First-principles data

[PBEsol] Cs₂Rb₃H₅ (space group C2/m, no. 12) (remark: doubtful): reciprocal of the direction-averaged inverse hole effective mass = 0.991 m_0
[PBEsol] Be2ZnCdSe4 (space group I-4): reciprocal of the direction-averaged inverse hole effective mass = 0.328 m_0, shear modulus (VRH average) = 33.34 GPa, Young's modulus (Voigt–Reuss–Hill average) = 85.91 GPa, highest phonon frequency at q = 0 for the cell used in the calculation = 514.5 cm⁻¹, mixing enthalpy with respect to I-42d BeCdSe₂ and I-42d BeZnSe₂ = 8.900 meV atom⁻¹, Poisson's ratio ν_H in the Hill approximation = 0.289
[r2SCAN] Cs₄Na₄Po₃Te (space group I4mm, no. 107): reciprocal of the direction-averaged inverse hole effective mass = 0.882 m_0, highest phonon frequency at q = 0 for the cell used in the calculation = 171.5 cm⁻¹, mixing enthalpy with respect to P4/nmm CsNaPo and P4/nmm CsNaTe = 1.069 meV atom⁻¹
[PBEsol] Ba₂Er₂O₅ (space group C2/m, no. 12) (remark: doubtful): reciprocal of the direction-averaged inverse hole effective mass = 7.231 m_0
[mBJ] Cs₂SrGe₂Se₂S₂ (space group C2/m, no. 12): reciprocal of the direction-averaged inverse hole effective mass = 0.793 m_0
[TASK] K₂Li₂PbO₄ (space group C2/m, no. 12) (remark: doubtful): reciprocal of the direction-averaged inverse hole effective mass = 2.080 m_0
[optPBE-vdW] Mg₂Zn₂Se₃Te (space group Cm, no. 8) (remark: doubtful): reciprocal of the direction-averaged inverse hole effective mass = 0.289 m_0
[r2SCAN+rVV10] LiTl₄F₅ (space group I4/m, no. 87): reciprocal of the direction-averaged inverse hole effective mass = 1.100 m_0